At the r2SCAN+rVV10 level, the band of the O-H stretch of weakly hydrogen-bonded OH bonded to Si (2 modes per cell) at the reacting site before the step O-Ru(C5H5)* + HCOOH → O-Ru(O2CH)* + CpH (earlier: RuCp2 binds at O-H and loses Cp as CpH) on low-cristobalite SiO₂(101) (single-silanol coverage: 4.9 nm⁻²) (1.6 nm² supercell) (remark: such values missed their lab check in r2SCAN+rVV10) shows a harmonic wave number of the lowest-energy mode in the band of 3678 cm⁻¹ and a harmonic vibrational frequency of the band's highest mode of 3683 cm⁻¹.